Simulation summary

formula; symmetry; system; functional; remark; result
the reaction Al(CH3CH(CH2)CH3)3* → Al(CH3CH(CH2)CH3)2* + CH3CH(CH2)CH3* on Al/Cu-terminated θ-CuAl2(101); -; -; optB88-vdW//rev-vdW-DF2; the same calculation in rev-vdW-DF2 missed its lab check; "activation barrier from the adsorbed reactant 0.09 eV; energy of the transition state relative to the gas-phase reactant -1.22 eV"
rhombohedral LaAlO3; -; N atom occupying an O lattice site (N_O), net spin 2 μB at charge +1 and 1 μB at charge 0; HISS; "one charge is never the lowest (negative U); the spin is unsure; such values missed their lab check"; "relaxation energy (charge +1, from the geometry of charge 0) 1.12 eV; Huang Rhys factor (charge +1, from the geometry of charge 0) 30; effective phonon energy (charge +1, along the +1/0 configuration coordinate) 31 meV; relaxation energy (charge 0, from the geometry of charge +1) 1.21 eV; Huang Rhys factor (charge 0, from the geometry of charge +1) 31; effective phonon energy (charge 0, along the +1/0 configuration coordinate) 33 meV"
amorphous oxide of In and Ga in the atomic ratio 1:2; -; In atom (bonded to 6 O at 2.05 to 2.26 Å), defect-free, quenched sample 3; LAK on r²SCAN geometries; "such values missed their lab check, which had only other elements; a learned potential made the glass"; quadrupole coupling C_Q of ¹¹⁵In -191 MHz
an N vacancy near the interface of Al2SiO5 on GaN(0001); -; 6.1 Å into the GaN from interface 2, the N face, (000-1), of GaN against Al2SiO5, at a site bonded to 4 Ga; r2SCAN; "one site in one model; a metastable level in HSE06; not converged with the cell's size; an unsure charge correction; the same calculation in HSE06 missed its lab check"; transition level above valence band of GaN (+3/+2) 0.42 eV
reaction Ni(iPr-amd)2* → Ni(iPr-amd)* + iPr-amd* on Al/Ni-terminated NiAl(110); -; iPr-amd: N,N'-diisopropylacetamidinate; RPBE//rev-vdW-DF2; -; energy of the transition state relative to the gas-phase reactant 1.26 eV
wurtzite GaN; P63mc; As on N's site next to F on N's site, charge +1, spin 1/2, about C1 symmetry, nucleus: N with 4 Ga at 1.92 to 1.96 Å, 3.37 Å from the atom with the most spin, mean of 2 alike; HSE06; this charge is never the stable one; "principal ¹⁴N hyperfine value (smallest in size) 16.6 MHz; principal ¹⁴N hyperfine value (middle in size) 16.7 MHz; principal ¹⁴N hyperfine value (largest in size) 25.9 MHz; core-polarization part of the isotropic ¹⁴N hyperfine coupling -2.75 MHz"
Au_6 cluster on α-cristobalite SiO2(101) (2.4 OSiMe3/nm², 2.4 OH/nm²); -; lowest form found, unreacted with the surface; HSE06+D3(BJ)//r²SCAN+rVV10; "the same calculation in r2SCAN+rVV10 missed its lab check; may include a change of the surface itself; an atom lies within the surface"; "binding energy per atom against free atoms (positive if bound) 2.16 eV; energy to split into adsorbed clusters of 4 and 2 atoms 1.48 eV"
ZnSnO3 (amorphous); -; one H2O molecule, at one cell's bottleneck, in a ring of 3 Sn, 2 Zn and 5 O atoms, centred 1.67 Å from the nearest atom of the undisturbed glass, closest contact H to O 1.27 Å; rev-vdW-DF2 on r²SCAN+rVV10 geometries; "not checked against measurements; a learned potential made the glass; bonds of the glass change; for the intact gas, which may also react with the glass; the energy may include a settling of the glass; a lower site may be missing"; barrier to diffusion (highest point of the easiest path through the glass, relative to the lowest site) 3.24 eV
amorphous In-Zn oxide (In:Zn = 1:3); -; "Zn atom (bonded to 4 O; 2.91 Å from the defect) at an O vacancy (charge +2; the missing O was bonded to 2 In and 2 Zn; nearest metals Zn at 2.1 Å, Zn at 2.5 Å, In at 2.5 Å, Zn at 2.9 Å and In at 2.9 Å)"; r2SCAN; "not checked against measurements; a learned potential made the glass; includes a lasting rearrangement of the glass; without the cell's charged background, about 0.2 eV higher per unit of positive charge; with the core hole its sign may differ"; "initial-state Zn 1s binding-energy shift (relative to its element's mean in the defect-free film) 0.01 eV; initial-state Zn 1s binding-energy shift (relative to the same atom without the defect) -0.13 eV"
product complex of the gas-phase ligand exchange Ti(N(CH3)2)2Cl2 + Al(CH3)3 → Ti(N(CH3)2)(CH3)Cl2 + Al(N(CH3)2)(CH3)2; -; singlet; ωB97X-D3(BJ); -; "Al-N distance (bond that the reaction forms) 1.94 Å; Al-N Mayer bond order (bond that the reaction forms) 0.56"
bare Rh(111) surface; -; "surface Rh atom (bonded to 9 Rh, and to C of the adsorbate; 0.2 Å above the adsorbate-free surface's top heavy atom) beside reacted Cr(CO)6 (split into C4CrO4 (on Rh) and 2 × CO (on Rh)), coverage 1.01 per nm²"; r²SCAN on r²SCAN+rVV10 geometries; other products may be lower; "Bader charge of Rh (ground state) 0.07 e; Bader charge of Rh (with the core hole, counting its charge) -0.06 e"
amorphous oxide of In and Ga in the atomic ratio 3:1; -; random atom, defect-free; r²SCAN ΔSCF; "not checked against measurements; a learned potential made the glass"; "core-level In 3d binding-energy shift (relative to its element's mean in the defect-free film, mean over 16 sites) 0.02 eV; core-level In 3d binding-energy shift (relative to its element's mean in the defect-free film, lowest of 16 sites) -0.32 eV; core-level In 3d binding-energy shift (relative to its element's mean in the defect-free film, highest of 16 sites) 0.35 eV; scatter (1σ) of the core-level In 3d binding-energy shift (over 16 sites) 0.22 eV; core-level In 3d binding-energy shift (relative to its element's mean in the defect-free film, mean over the 10 sites where it's bonded to 5 O) 0.08 eV; core-level In 3d binding-energy shift (relative to its element's mean in the defect-free film, mean over the 6 sites where it's bonded to 6 O) -0.09 eV"